With HSE06, we obtain for K3Cu3P2 [R-3m] (at 2 GPa) a change in volume of -6.116 %. With r²SCAN, we obtain for BaSrHf2O6 [#146] (at 5 GPa) a change in volume of -3.971 %. With r²SCAN, we obtain for Cd2ZnSe3 [I-4m2] (at 1.5 GPa) a change in volume of -2.488 %. Calculations on Ca2Au2PSb [#156] (at 2 GPa) with r²SCAN yield a change in volume of -3.397 %. Calculations on Cs2GeF2Cl4 [#139] (at 3 GPa) with r²SCAN yield a change in volume of -14.67 %. With r²SCAN, we obtain for ordered Sn0.375Si0.625 [#160] (at 4 GPa) a change in volume of -5.026 %. With r2SCAN+D3(BJ), we obtain for SiP [#160] (at 4 GPa) a change in volume of -8.428 %. With r²SCAN, we obtain for ordered Ga0.5Al0.5N [#166] (at 12 GPa) a change in volume of -4.124 %. Calculations on Rh5Co [#123] (at 3 GPa) with PBEsol yield a change in volume of -1.045 %. With r2SCAN+D3(BJ), we obtain for CS2 [#167] (at 8 GPa) a change in volume of -31.72 %. With r²SCAN, we obtain for TaNb2Mo2Rh [#107] (at 12 GPa) a change in volume of -4.637 %. Calculations on LaAuO2 [#166] (at 12 GPa) with r²SCAN yield a change in volume of -8.964 %. Calculations on Nb5Mo3 [#123] (at 6 GPa) with r²SCAN yield a change in volume of -2.672 %. With r²SCAN, we obtain for ordered Ga0.4Al0.6N [#139] (at 6 GPa) a change in volume of -2.140 %. With r²SCAN, we obtain for YCo3B2 [#191] (at 10 GPa) a change in volume of -4.077 %. With HSE06, we obtain for chalcopyrite AgInTe2 (at 1 GPa) a change in volume of -2.333 %. Calculations on Ga3BP4 [#160] (at 10 GPa) with PBEsol yield a change in volume of -8.369 %. Calculations on ScGaAl2N4 [#99] (at 4 GPa) with r²SCAN yield a change in volume of -1.617 %. Calculations on ScGaAlN3 [#107] (at 10 GPa) with r²SCAN yield a change in volume of -3.944 %. Calculations on MgCN2 [#166] (at 16 GPa) with r²SCAN yield a change in volume of -11.71 %. Calculations on HfTe [#187] (at 8 GPa) with r²SCAN yield a change in volume of -6.447 %. With HSE06, we obtain for BeZn3O4 [#121] (at 5 GPa) a change in volume of -2.866 %. Calculations on Al3B4N7 [#160] (at 10 GPa) with r²SCAN yield a change in volume of -3.379 %. Calculations on WZnAl2 [#119] (at 10 GPa) with r²SCAN yield a change in volume of -5.390 %. With r²SCAN, we obtain for ordered Sn0.4Si0.2Ge0.4 [#160] (at 6 GPa) a change in volume of -8.278 %. With r²SCAN, we obtain for MoN2 [#194] (at 5 GPa) a change in volume of -1.431 %. With r²SCAN, we obtain for ordered Si0.5Ge0.25Sn0.25 [#156] (at 1.5 GPa) a change in volume of -1.989 %. With PBEsol, we obtain for Ba2PdAuP2 [#187] (at 6 GPa) a change in volume of -7.032 %. Calculations on Sr2Se3 [#109] (at 3 GPa) with HSE06 yield a change in volume of -6.892 %. With r²SCAN, we obtain for Al5P2As2Sb [#160] (at 1.5 GPa) a change in volume of -1.902 %. Calculations on ScIn2AlN4 [#166] (at 8 GPa) with r²SCAN yield a change in volume of -3.472 %. Calculations on hexagonal CdSe (at 2 GPa) with r²SCAN yield a change in volume of -3.479 %.